At the r²SCAN level, a (100)-oriented surface of lithium copper iron selenide LiCuFe3Se4 [P-43m, No. 215] (remark: may be polar) shows a γ_surf of 0.76 J/m2.
According to r2SCAN+rVV10, Ga2TeF4 [Cmcm, No. 63] has a formation energy per atom of -2.19 eV atom⁻¹.